Q: What does harmonic transition-state theory on r2SCAN+rVV10//rev-vdW-DF2 give for the reaction NbBr2* → NbBr* + Br* on Si-terminated NbSi2(10-12) (remark: the same calculation in rev-vdW-DF2 missed its lab check on barriers; the surface itself rearranges)?
A: The log10 of the forward rate constant in s⁻¹ (200 °C) is 9.6, the log10 of the forward rate constant in s⁻¹ (300 °C) is 10.2 and the log10 of the forward rate constant in s⁻¹ (400 °C) is 10.6.

Q: What does harmonic transition-state theory on r2SCAN+rVV10//rev-vdW-DF2 give for the dissociation of SiH₄* into SiH₃* and H* on the Si-terminated (112) surface of tetragonal MoSi₂ precovered with 16.9 Si/nm² (periodic surface cell of 1.24 square nanometres) (remark: the same calculation in rev-vdW-DF2 missed its lab check on clean surfaces' barriers; the surface itself rearranges; the layer rearranges into a lower form than its reference; the layer has a lower arrangement that the search missed; counts from the reactant's rearranged layer)?
A: The log10 of the forward rate constant in s⁻¹ (200 °C) is 7.4, the log10 of the forward rate constant in s⁻¹ (300 °C) is 8.1, the log10 of the forward rate constant in s⁻¹ (400 °C) is 8.6 and the log10 of the backward rate constant in s⁻¹ (300 °C, per site at unit coverages) is -4.1.

Task: estimate the harmonic transition-state theory on optB88-vdW//rev-vdW-DF2 result for the reaction SiHN(C(CH3)(NCH(CH3)2))(CH(CH3)2)* → iPr-amd* + SiH* on Co(0001) (iPr-amd: N,N'-diisopropylacetamidinate) (remark: the same calculation in rev-vdW-DF2 missed its lab check on barriers).
Answer: log10 of the forward rate constant in s⁻¹ (200 °C) 9.2, log10 of the forward rate constant in s⁻¹ (300 °C) 9.7, log10 of the forward rate constant in s⁻¹ (400 °C) 10.1 and log10 of the backward rate constant in s⁻¹ (300 °C, per site at unit coverages) 8.6

Q: What does harmonic transition-state theory on optB88-vdW//rev-vdW-DF2 give for CH₃OH* + Cl* -> CH₃O* + HCl* on Ni (111) (remark: the same calculation in rev-vdW-DF2 missed its lab check on barriers)?
A: The log10 of the forward rate constant in s⁻¹ (200 °C, per site at unit coverages) is 1.5, the log10 of the forward rate constant in s⁻¹ (300 °C, per site at unit coverages) is 3.5, the log10 of the forward rate constant in s⁻¹ (400 °C, per site at unit coverages) is 5.0 and the log10 of the backward rate constant in s⁻¹ (300 °C, per site at unit coverages) is 10.8.

Task: estimate the harmonic transition-state theory on rev-vdW-DF2 result for the reaction Ni(cyclo[CCHCHCHCH])* → Ni* + cyclo[CCHCHCHCH]* on Ni/Si-terminated NiSi(111) (remark: this method missed its lab check on barriers; the saddle is mainly another motion than the bond's breaking).
Answer: log10 of the forward rate constant in s⁻¹ (200 °C) 3.7, log10 of the forward rate constant in s⁻¹ (300 °C) 5.4, log10 of the forward rate constant in s⁻¹ (400 °C) 6.5 and log10 of the backward rate constant in s⁻¹ (300 °C, per site at unit coverages) 6.9

Q: What does harmonic transition-state theory on optB88-vdW//rev-vdW-DF2 give for the reaction CH3NH2* → CH2NH2* + H* on Al/Co-terminated CoAl(110) (remark: the same calculation in rev-vdW-DF2 missed its lab check on barriers)?
A: The log10 of the forward rate constant in s⁻¹ (200 °C) is 4.6, the log10 of the forward rate constant in s⁻¹ (300 °C) is 6.0, the log10 of the forward rate constant in s⁻¹ (400 °C) is 7.0, the log10 of the backward rate constant in s⁻¹ (300 °C, per site at unit coverages) is 4.5 and the log10 of the reaction probability per collision from the gas (300 °C) is -2.0.

Task: estimate the harmonic transition-state theory on rev-vdW-DF2 result for Si₃H₈* + F* → SiH₃SiH₂SiH₂* + HF* on the Si-terminated C49-TiSi₂(021) surface (lattice parameters a < c < b) (remark: this method missed its lab check on barriers; an adsorbate has partly split; the surface itself rearranges; a lower path, on which other bonds change too, may exist; a much lower path may exist).
Answer: log10 of the forward rate constant in s⁻¹ (200 °C, per site at unit coverages) -10.3, log10 of the forward rate constant in s⁻¹ (300 °C, per site at unit coverages) -6.2 and log10 of the forward rate constant in s⁻¹ (400 °C, per site at unit coverages) -3.3

Q: What does harmonic transition-state theory on r2SCAN+rVV10//rev-vdW-DF2 give for the decomposition of adsorbed Ta(CH₃O)(NH) to adsorbed Ta(CH₃O)N and adsorbed H on the nitrogen-terminated (101̄1) face of ε-TaN (remark: the same calculation in rev-vdW-DF2 missed its lab check on barriers)?
A: The log10 of the forward rate constant in s⁻¹ (200 °C) is 5.8, the log10 of the forward rate constant in s⁻¹ (300 °C) is 7.1, the log10 of the forward rate constant in s⁻¹ (400 °C) is 8.0 and the log10 of the backward rate constant in s⁻¹ (300 °C, per site at unit coverages) is -0.1.

Task: estimate the harmonic transition-state theory on rev-vdW-DF2 result for the reaction cyclo[CH2CH2CH2CH2CH2CH]* → cyclo[CH2CH2CH2CH2CHCH]* + H* on Mo/N-terminated β-Mo2N(001) (remark: this method missed its lab check on barriers).
Answer: log10 of the forward rate constant in s⁻¹ (200 °C) 9.4, log10 of the forward rate constant in s⁻¹ (300 °C) 10.2, log10 of the forward rate constant in s⁻¹ (400 °C) 10.7 and log10 of the backward rate constant in s⁻¹ (300 °C, per site at unit coverages) 6.8

Q: What does harmonic transition-state theory on RPBE//rev-vdW-DF2 give for Mo(CH₂CHCH₂)(CO)₂(a) → Mo(CO)₂(a) + CH₂CHCH₂(a) on the molybdenum (321) surface (remark: the barrier may be far too high, as the path may not begin at the reactant's lowest pose; DFT didn't follow the whole path)?
A: The log10 of the forward rate constant in s⁻¹ (200 °C) is 2.6, the log10 of the forward rate constant in s⁻¹ (300 °C) is 4.4, the log10 of the forward rate constant in s⁻¹ (400 °C) is 5.7 and the log10 of the backward rate constant in s⁻¹ (300 °C, per site at unit coverages) is 1.8.

Task: estimate the harmonic transition-state theory on rev-vdW-DF2 result for *CH₃F → *CH₃ + *F over Rh(111) (remark: this method missed its lab check on barriers; only an estimate, as no saddle converged).
Answer: log10 of the forward rate constant in s⁻¹ (200 °C) 2.1, log10 of the forward rate constant in s⁻¹ (300 °C) 3.7, log10 of the forward rate constant in s⁻¹ (400 °C) 4.8, log10 of the backward rate constant in s⁻¹ (300 °C, per site at unit coverages) 0.4 and log10 of the reaction probability per collision from the gas (300 °C) -8.8

Task: estimate the harmonic transition-state theory on r2SCAN+rVV10//rev-vdW-DF2 result for the reaction Ru(C2H5)Cp(CO)2* → Ru(CH3CH)Cp(CO)2* + H* on Ru(0001) precovered with 7.5 H per nm² (periodic surface cell of 1.59 square nanometres) (remark: the same calculation in rev-vdW-DF2 missed its lab check on clean surfaces' barriers; may be too fast, as any rise to the separated fragments isn't counted).
Answer: log10 of the forward rate constant in s⁻¹ (200 °C) 12.2, log10 of the forward rate constant in s⁻¹ (300 °C) 12.3, log10 of the forward rate constant in s⁻¹ (400 °C) 12.5 and log10 of the reaction probability per collision from the gas (300 °C, if the layer doesn't block it) 0.0

Task: estimate the harmonic transition-state theory on RPBE//rev-vdW-DF2 result for Al(CH₃CH(CH₂)CH₃)3 → Al(CH₃CH(CH₂)CH₃)2 + CH₃CH(CH₂)CH₃ (all species adsorbed, Al₃Sc(111), Al/Sc termination) (remark: the reactant is unbound in this method, so this means little).
Answer: log10 of the forward rate constant in s⁻¹ (200 °C) 8.3, log10 of the forward rate constant in s⁻¹ (300 °C) 8.9 and log10 of the forward rate constant in s⁻¹ (400 °C) 9.3

Task: estimate the harmonic transition-state theory on optB88-vdW//rev-vdW-DF2 result for *CH₃C(C)CH₃ → *CH₃C(C)CH₂ + *H over Ir(111) (remark: the same calculation in rev-vdW-DF2 missed its lab check on barriers).
Answer: log10 of the forward rate constant in s⁻¹ (200 °C) 4.7, log10 of the forward rate constant in s⁻¹ (300 °C) 6.1, log10 of the forward rate constant in s⁻¹ (400 °C) 7.1 and log10 of the backward rate constant in s⁻¹ (300 °C, per site at unit coverages) 6.0

Task: estimate the harmonic transition-state theory on optB88-vdW//rev-vdW-DF2 result for the dissociation of adsorbed SiHCH₂CHCH₂ into adsorbed CH₂CHCH₂ and SiH on the Si-terminated CoSi₂(111) surface (remark: the same calculation in rev-vdW-DF2 missed its lab check on barriers).
Answer: log10 of the forward rate constant in s⁻¹ (200 °C) 5.5, log10 of the forward rate constant in s⁻¹ (300 °C) 7.0, log10 of the forward rate constant in s⁻¹ (400 °C) 8.1 and log10 of the backward rate constant in s⁻¹ (300 °C, per site at unit coverages) 7.9

Task: estimate the harmonic transition-state theory on r2SCAN+rVV10//rev-vdW-DF2 result for CH₃F_ad → CH₃_ad + F_ad on RhSi(011) (MnP-type, Si-terminated, axes b < a < c) (remark: the same calculation in rev-vdW-DF2 missed its lab check on barriers; a structure isn't fully relaxed).
Answer: log10 of the forward rate constant in s⁻¹ (200 °C) 8.4, log10 of the forward rate constant in s⁻¹ (300 °C) 9.2, log10 of the forward rate constant in s⁻¹ (400 °C) 9.7, log10 of the backward rate constant in s⁻¹ (300 °C, per site at unit coverages) -15.0 and log10 of the reaction probability per collision from the gas (300 °C) -2.4

Q: What does harmonic transition-state theory on optB88-vdW//rev-vdW-DF2 give for the reaction Ni(dmap)2* → Ni(dmap)* + dmap* on Si-terminated NiSi2(111) (dmap: 1-dimethylamino-2-propoxide) (remark: the same calculation in rev-vdW-DF2 missed its lab check on barriers)?
A: The log10 of the forward rate constant in s⁻¹ (200 °C) is 6.8, the log10 of the forward rate constant in s⁻¹ (300 °C) is 7.9, the log10 of the forward rate constant in s⁻¹ (400 °C) is 8.7, the log10 of the backward rate constant in s⁻¹ (300 °C, per site at unit coverages) is -21.1 and the log10 of the reaction probability per collision from the gas (300 °C) is 0.0.

Task: estimate the harmonic transition-state theory on optB88-vdW//rev-vdW-DF2 result for loss of one H atom from adsorbed CH₂CHC to the surface, forming CHCHC* and H*, on Al-terminated CuAl₂(001) (θ phase) (remark: the same calculation in rev-vdW-DF2 missed its lab check on barriers).
Answer: log10 of the forward rate constant in s⁻¹ (200 °C) -0.5, log10 of the forward rate constant in s⁻¹ (300 °C) 1.9, log10 of the forward rate constant in s⁻¹ (400 °C) 3.6 and log10 of the backward rate constant in s⁻¹ (300 °C, per site at unit coverages) 4.6

Q: What does harmonic transition-state theory on optB88-vdW//rev-vdW-DF2 give for the reaction AlCpCl* → Al(Cp)* + Cl* on Al-terminated Al3Ta(110) (remark: the same calculation in rev-vdW-DF2 missed its lab check on barriers)?
A: The log10 of the forward rate constant in s⁻¹ (200 °C) is 9.1, the log10 of the forward rate constant in s⁻¹ (300 °C) is 9.7, the log10 of the forward rate constant in s⁻¹ (400 °C) is 10.1 and the log10 of the backward rate constant in s⁻¹ (300 °C, per site at unit coverages) is 12.7.

Q: What does harmonic transition-state theory on RPBE//rev-vdW-DF2 give for the conversion of AlCl* + H* to Al* + HCl* over the tungsten (110) surface?
A: The log10 of the forward rate constant in s⁻¹ (200 °C, per site at unit coverages) is -12.3, the log10 of the forward rate constant in s⁻¹ (300 °C, per site at unit coverages) is -7.8, the log10 of the forward rate constant in s⁻¹ (400 °C, per site at unit coverages) is -4.7 and the log10 of the backward rate constant in s⁻¹ (300 °C, per site at unit coverages) is 12.8.

Q: What does harmonic transition-state theory on rev-vdW-DF2 give for CHCHCHCHCC* + O* -> CCHCHCHCC* + OH* on Cu (111) (remark: this method missed its lab check on barriers)?
A: The log10 of the forward rate constant in s⁻¹ (200 °C, per site at unit coverages) is 5.5, the log10 of the forward rate constant in s⁻¹ (300 °C, per site at unit coverages) is 6.9, the log10 of the forward rate constant in s⁻¹ (400 °C, per site at unit coverages) is 7.9 and the log10 of the backward rate constant in s⁻¹ (300 °C, per site at unit coverages) is 2.8.

Task: estimate the harmonic transition-state theory on RPBE//rev-vdW-DF2 result for the reaction AlCpCl2* → AlCl2* + (Cp)* on Al/Ni-terminated NiAl(110).
Answer: log10 of the forward rate constant in s⁻¹ (200 °C) 6.2, log10 of the forward rate constant in s⁻¹ (300 °C) 7.2, log10 of the forward rate constant in s⁻¹ (400 °C) 7.8, log10 of the backward rate constant in s⁻¹ (300 °C, per site at unit coverages) 9.2 and log10 of the reaction probability per collision from the gas (300 °C) -7.7

Task: estimate the harmonic transition-state theory on rev-vdW-DF2 result for SiHBr₂* → SiBr₂* + H* on the Si-terminated TaSi₂(101̄2) surface (remark: this method missed its lab check on barriers).
Answer: log10 of the forward rate constant in s⁻¹ (200 °C) 11.9, log10 of the forward rate constant in s⁻¹ (300 °C) 12.2, log10 of the forward rate constant in s⁻¹ (400 °C) 12.4 and log10 of the backward rate constant in s⁻¹ (300 °C, per site at unit coverages) 10.8

Q: What does harmonic transition-state theory on r2SCAN+rVV10//rev-vdW-DF2 give for CH₃CH₂CH₃(ads) → CH₃CHCH₃(ads) + H(ads) on TiN(100) with mixed N/Ti termination (remark: the same calculation in rev-vdW-DF2 missed its lab check on barriers)?
A: The log10 of the forward rate constant in s⁻¹ (200 °C) is -2.3, the log10 of the forward rate constant in s⁻¹ (300 °C) is 0.2, the log10 of the forward rate constant in s⁻¹ (400 °C) is 1.9, the log10 of the backward rate constant in s⁻¹ (300 °C, per site at unit coverages) is 7.0 and the log10 of the reaction probability per collision from the gas (300 °C) is -11.7.